{"compound": "TaNbC2", "space_group": "#166", "method": "PBE", "cell volume per atom [Å^3/atom]": 11.3}